Simulation summary

## In2Cu2Sr2Se3S3 (Cm, #8)
PET-OMat-S (machine-learned potential) results
cell volume per atom: 22.8 Å^3/atom

## In4Cu2Fe (Fmmm, #69)
PBEsol results
electronic density of states near the Fermi level (within about 0.4 eV): 0.589 states/eV per atom
spin polarization near the Fermi level: -52.11 %
largest on-site spin moment: 1.470 μ_B

## NiCo3Ir (R3m, #160), (11-20)-oriented surface, 5.1 Å thick
r²SCAN results
magnetic moment per atom: 1.50 μ_B/atom

## InPd2 (C2/m, #12), neutral B at an interstitial site (B_i), Pd-rich limit, 36-atom supercell
PET-OMAD-S (machine-learned potential) results
energy of formation: 0.76 eV

## Ge3As2P (C2/m)
MACE-MPA-0+D3(BJ) (machine-learned potential) results
remark: without LO-TO splitting
highest phonon wavenumber at q = 0 (without LO–TO splitting): 323 1/cm

## TaMo3Se4Te4 (Cm), neutral O interstitial, 24-atom cell, from the pure elements
r²SCAN results
remark: doubtful: it includes the strain energy of another functional's geometry
energy of formation: -1.17 eV

## La2SeS3 (Imm2, #44)
PBEsol results
cell volume per atom: 25.9 Å^3/atom

## Ca2BiAs (P4/mmm), (110) surface, 5.0 Å film
HSEsol results
remark: doubtful: it includes the strain energy of another functional's geometry
specific surface energy: 0.48 J m-2

## Pd7SnTe8 (P2/m, #10), intermediate pair configuration
r2SCAN+SOC results
remark: doubtful: it includes the strain energy of another functional's geometry
pairwise interaction energy ΔE_int (positive = repulsive): -0.239 eV

## Pd2RhY3Mg3 (P31m, #157), neutral vacancy on the Pd sublattice (V_Pd), vs. pure elements, 27 atoms/cell
r2SCAN+rVV10 results
energy of formation: 2.37 eV

## TiP2S6 (R3, #146), atomically thin sheet, layer count 1
HSE06+D3 results
electron band mass: 3.19 m₀

## TiNi2Sn (Fm-3m), (110) surface, 4.3 Å film
WC results
electronic density of states near the Fermi level (within about 0.2 eV): 1.010 states/eV per atom